Simulation summary

CaV2O4 (Fddd) was studied in r2SCAN+DMFT on the frontier bands at 600 K, paramagnetic, where its PM-phase gap of the frontier-band model within DMFT equals 1.86 eV and its long-lived local moment from DMFT on the frontier bands equals 2 μ_B. Measurements on CaV2O4 (Pnma) find an optical gap of 0.07 eV (onset of optical conductivity, optical conductivity from reflectivity).